Simulation summary

crystal; symmetry; functional; remark; mean atomic volume [Å³ per atom]
As4Ca2CsRb3Sr2; #42; SevenNet-l3i5 (machine-learned potential); -; 39
Au2STe; #36; AM05; doubtful: it relaxed to a cell whose proportions differ from the given one's by over 8%; 23